CaPt2GaSi (space group No. 67), Fe_Pt (5-fold site), 1 in 12 / r2SCAN meta-GGA / ΔE_sub: 2.65 eV
(100)-oriented CdZnSSe surface (space group No. 31), 14.2 Å film / PBEsol+D3 (remark: doubtful: it includes the strain energy of another functional's geometry) / surface energy γ: 0.61 J m⁻²
Cu5ZnO8 (space group No. 119), Cd_Cu (4-fold site), 1 in 10 / mBEEF (remark: doubtful: it includes the strain energy of another functional's geometry) / ΔE_sub: -1.04 eV
(11-20)-oriented ScMoO2 surface (space group No. 166), 9.1 Å film / r2SCAN meta-GGA (remark: doubtful: a missing or small moment may come from starting with too little spin, or none) / calculated band-gap energy: 0.00 eV
SrLa4 (space group No. 139) / OFR2 / DOS within ~0.2 eV of E_F: 1.537 states/eV per atom
(11-20)-oriented SrHSBr surface (space group No. 186), 4.7 Å film / rev-vdW-DF2 / electron affinity: 2.88 eV
Ta3V2C5 (space group C2/m) / r2SCAN meta-GGA / unit-cell edge length a: 10.24 Å / lattice parameter b: 3.082 Å / c-axis length: 7.564 Å / crystal density: 11.26 g/cm^3 / average nearest-neighbour interatomic distance: 2.112 Å / ∠(a, c) of the conventional cell: 119.5 deg
In3GaAl4P8 (space group No. 156), Si_Ga, 1 in 4 / r2SCAN meta-GGA / unit-cell edge length a: 3.977 Å / c-axis length: 26.11 Å / mean dopant-site bond length (CN = 4): 2.322 Å / ΔV_atom/V_atom: -0.156 %
Mg2SbAs3 (space group No. 36) / LAK (remark: doubtful: it includes the strain energy of another functional's geometry) / E_form: -0.32 eV per atom
GaAl3P3Sb (space group No. 156), V_Ga (q = 0), 32-atom cell / M05 (remark: doubtful: the moment doesn't fit the electron count, so bands are partly filled on this k-mesh) / calculated maximum bandgap in the neighbourhood of the Fermi energy: 0.510 eV / calculated energy separation between the highest filled and lowest empty states: 0.000 eV / total magnetic moment per cell: 2 μ_B / highest spin magnetic moment among all atomic sites: 0.239 μ_B
Ti2Mn2Co2GaAl (space group No. 115), Al_Co (q = 0), 32-atom cell / TM / DOS within ~0.4 eV of E_F: 0.808 states/eV per atom / spin polarisation of the electronic states near the Fermi level: -50.92 % / total magnetic moment per cell: 7.496 μ_B / highest spin magnetic moment among all atomic sites: 1.725 μ_B
Ti2IrSi2 (space group No. 12) / DFT (PBEsol) / E_form: -0.88 eV per atom